DFT results

| Formula | Symmetry | System | Theory | Remark | Engineering strain corresponding to the ideal tensile strength [%] |
|---|---|---|---|---|---|
| Co1 Si1 | P213 | B20 structure, in tension along [110], other stresses relaxed | RPBE | not checked against measurements | 13.5 |
| C1 W1 | P-6m2 | WC-type structure, in tension along [2-1-13], other stresses relaxed | DFT (r2SCAN) | not checked against measurements; in r2SCAN an instability sets in before the peak | 17.5 |
| Hf1 Si2 | Cmcm | C49 structure, axes c < a < b, in tension along [001], other stresses relaxed | DFT (r2SCAN) | not checked against measurements; in r2SCAN an instability sets in before the peak | 25 |
| Al1 Rh1 | Pm-3m | in tension along [100], other stresses relaxed | RPBE | not checked against measurements; in r2SCAN an instability sets in before the peak | 55 |
| N1 Ta1 | P-62m | ε-phase structure, in tension along [10-10], other stresses relaxed | DFT (r2SCAN) | not checked against measurements | 20 |